Computed values

α-cristobalite SiO2(101) surface with 4.9 single silanol groups per nm², band of the O-H stretch of OH bonded to Hf and Si (one mode per cell) at the reacting site before the step O-Hf(OMe)3* + H2S → O-Hf(OMe)2(SH)* + MeOH (earlier: Hf(OMe)4 monomer binds at O-H and loses OMe as MeOH), 1.6 nm² cell; r2SCAN+rVV10 (remark: such values missed their lab check in r2SCAN+rVV10); harmonic frequency: 3684 cm^-1; Morse-corrected vibrational frequency: 3491 cm^-1; harmonic frequency with H replaced by D: 2681 cm^-1